[r2SCAN meta-GGA] wurtzite GaN (P63mc), Li on Ga's site, charge -2, C3v symmetry, local vibrational mode: the 5th highest of 7, mostly of atoms other than the defect's Li, in a phonon gap (remark: its lab check passed, but had no case like this): Δω_harm (⁷Li → ⁶Li at the defect) = 0.5 cm⁻¹, harmonic ¹⁴N → ¹⁵N isotope shift for an N atom 2.03 Å from the defect Li atom = -7.5 cm⁻¹
[r2SCAN meta-GGA] cubic GaAs, pair made of a Si substitutional on As and a Ga-on-As antisite, charge -1, Cs symmetry, local vibrational mode: the 3rd highest of 3 (remark: the structure may be metastable in r2SCAN; a nearby empty level may soften the modes too much): ²⁸Si→³⁰Si isotope shift of the harmonic frequency for the defect's Si atom = -8.2 cm⁻¹